{"compound": "Au4Ti", "space_group": "I4/m", "system": "-1.5% uniaxial strain parallel to [110]", "method": "HSE12", "theoretical energy gap [eV]": 0.00}
{"compound": "Cd3HgSe3Te", "space_group": "P3m1", "method": "DFT-HSE06", "theoretical Eg (direct) [eV]": 0.474}
{"compound": "Al3Np", "space_group": "Pm-3m", "method": "DFT-r2SCAN", "net magnetic moment μ [μB/atom]": 0.00}
{"compound": "titanium diselenide", "space_group": "Pa-3", "method": "rev-vdW-DF2", "bulk modulus [GPa]": 90}
{"compound": "BrI", "space_group": "F-43m", "method": "r²SCAN+D3(BJ)", "electronic density of states near the Fermi level (within about 0.2 eV) [states/eV per atom]": 2.505, "average Fermi velocity [10⁵ m/s]": 2.179, "energy relative to the Cmcm phase [meV atom⁻¹]": 746.1}
{"compound": "BiInPd3Ni", "space_group": "P3m1", "method": "AM05", "remark": "doubtful: it includes the strain energy of another functional's geometry", "E_f [eV/atom]": -0.20}
{"compound": "AgMo3", "space_group": "Pm-3n", "system": "at the lattice parameters of Mo3Ir", "method": "DFT (LDA)", "electronic density of states near the Fermi level (within about 0.2 eV) [states/eV per atom]": 0.775}
{"compound": "AlIrO4", "space_group": "I41md", "system": "at 7.5 gigapascals", "method": "DFT-r2SCAN", "R(589 nm) [%]": 26.22, "refractive index at a wavelength of 589 nm": 2.274, "imaginary refractive index (589 nm)": 1.269, "refractive index at a wavelength of 193 nm": 2.292, "imaginary refractive index (193 nm)": 0.875}